First-principles data

the dissociation of LuF3 into LuF2 and F in the gas phase was studied in PBE0-D3(BJ)//ωB97X-D3(BJ) (remark: not checked against measurements), where its bond dissociation energy D_0 equals 6.26 eV. Within ωB97M-V//ωB97X-D3(BJ), the gas-phase dissociation SnH3Me → SnH3 + CH3 (remark: not checked against measurements) is found to have a bond dissociation energy D_0 of 2.92 eV. the dissociation of TiF3 into TiF2 and F in the gas phase was studied in r²SCAN-D4//ωB97X-D3(BJ) (remark: not checked against measurements), where its bond dissociation energy D_0 equals 6.45 eV. Within ωB97M-V//ωB97X-D3(BJ), the gas-phase dissociation Ta(NtBu)(NMe2) → Ta(NtBu) + NMe2 (remark: not checked against measurements) is found to have a bond dissociation energy D_0 of 3.66 eV.